Simulation summary

With r²SCAN+DMFT at 600 K with a fixed double counting, we obtain for rhombohedral Ta2MnAl3 in R-3m (double counting: fixed, kelvin: 600, wavelength: 633) a paramagnetic gap from the DMFT optics calculation of 0.0 eV, a reflectance at a wavelength of 633 nm from dynamical mean-field theory of 55 %, an α(633 nm) from DMFT of 65.0 per μm, a conductivity spectral weight from 0 to 0.5 eV in DMFT, normalised to its band-theory value of 77 %, a DMFT solar absorptance of a flat metal surface of 44 % and a DMFT-calculated visible light transmission (VLT) through a 10 nm metal layer of 22 %.
Calculations on orthorhombic ZnPt2Ru3O12 in Cmmm (double counting: following, kelvin: 600, wavelength: 633) with r²SCAN+DMFT at 600 K with no U on the anions yield a paramagnetic gap from the DMFT optics calculation of 0.0 eV, a reflectance at a wavelength of 633 nm from dynamical mean-field theory of 33 %, an α(633 nm) from DMFT of 30.9 per μm, a conductivity spectral weight from 0 to 0.5 eV in DMFT, normalised to its band-theory value of 100 %, a DMFT solar absorptance of a flat metal surface of 63 % and a DMFT-calculated visible light transmission (VLT) through a 10 nm metal layer of 49 %.